Calculated properties

Compound	Symmetry	Case	Theory	Result
Pb1 Ru1 Se4	No. 65	-	PBE	lattice constant a 8.886 Å; lattice constant b 8.967 Å; lattice constant c 4.064 Å; density 6.401 g/cm³; mean distance to the nearest neighbour 2.548 Å
Ge1 O4 Sn3	No. 8	-	r²SCAN0	computed smallest direct gap 3.502 eV
O6 Si2 Ti1	No. 21	6 GPa	GLLB-SC	computed smallest direct gap 7.121 eV
Al4 Au1 Pd1	No. 166	5 GPa	PBE	change in volume -4.146 %